Calculated properties

At the r²SCAN level, a Ga atom (bonded to 4 O; 2.66 Å from the defect) at an O vacancy (charge +2; the missing O was bonded to 1 In, 2 Ga and 1 Zn; nearest metals In at 2.3 Å, Zn at 2.3 Å, Ga at 2.4 Å, Ga at 2.7 Å and Ga at 2.9 Å) in non-crystalline InGaZnO₄ (remark: such values missed their lab check; a learned potential made the glass; includes a lasting rearrangement of the glass) shows a ⁷¹Ga quadrupolar coupling constant C_Q of -15.8 MHz and an EFG asymmetry parameter η of 0.68.